Calculated properties

Q: What does harmonic transition-state theory on optB88-vdW//rev-vdW-DF2 give for the reaction Ru(C2H5)Cp(CO)2* → Ru(cyclo[CCHCHCHCH])(C2H5)(CO)2* + H* on Ru(10-11) (remark: the same calculation in rev-vdW-DF2 missed its lab check on barriers)?
A: The decadic logarithm of the forward rate coefficient in s⁻¹ at 200 °C is 10.2, the decadic logarithm of the forward rate coefficient in s⁻¹ at 300 °C is 10.7, the decadic logarithm of the forward rate coefficient in s⁻¹ at 400 °C is 11.0 and the common logarithm of the reaction probability per molecule striking the surface from the gas at 300 °C is 0.0.